First-principles data

| Compound | System | Method | Remark | Infrared intensity (per cell, field normal to the surface) [km/mol] |
|---|---|---|---|---|
| α-cristobalite SiO2(101) surface with 4.9 single silanol groups per nm² | band of the symmetric C-H stretch of CH3 bonded to O (one mode per cell) at the reacting site after the step O-H* + SiMe3(OMe) → O-SiMe2(OMe)* + CH4, lateral cell size 1.6 nm² | rev-vdW-DF2 | not checked against measurements; the product may have lower forms | 19 |
| Si(100)-(2×1), with one NH2 and one H on each dimer, and every NH2 on the same side of the row | band of the rock of CH3 bonded to N (mixed with the rock of CH3 bonded to C; rock of CH2 bonded to C and N; the higher in wavenumber of 2 such; 3 modes per cell) at the reacting site after the step N-H* + Hf(NEtMe)4 → N-Hf(NEtMe)3* + HNEtMe, 1.2 nm² cell | rev-vdW-DF2 | not checked against measurements; the product may have lower forms | 8.4 |